DFT results

Within rev-vdW-DF2, the inward Cl diffusion step at the NiSi(111) surface terminated by Ni and Si (axes b < a < c, 1.3 Cl atoms/nm², from its most stable site on the surface to that 2.15 to 4.3 Å deep) (remark: not checked against measurements; a whole plane shifted sideways, so it may depend on the slab's size; rough, as the saddle is mainly a motion of other atoms; the saddle leads to a state with a displaced host atom) is found to have a barrier zero-point correction ΔZPE of 0 eV.